Simulation summary

* MgZrRh in Pnma, Cu substituting for Rh (Cu$_{\mathrm{Rh}}$), 1 in 8: HISS electronic DOS in a window of about ±0.4 eV centered on the Fermi energy 0.460 states/eV per atom
* Ni$_{3}$Si$_{4}$ in C2/m: HSE electronic DOS in a window of about ±0.2 eV centered on the Fermi energy 0.255 states/eV per atom
* Ti$_{8}$AlC$_{4}$ in C2/m, neutral interstitial H atom (H$_{\mathrm{i}}$), 26-atom cell, from the pure elements: PET-OMAD-S (machine-learned potential) E$_{form}$ -0.59 eV
* Au$_{5}$Ag$_{2}$Zn$_{5}$ in C2/m, Cd substituting for Au (Cd$_{\mathrm{Au}}$) (next to 4 Ag, 2 Au and 6 Zn), 1 in 15: r2SCAN+SOC electronic DOS in a window of about ±0.4 eV centered on the Fermi energy 0.265 states/eV per atom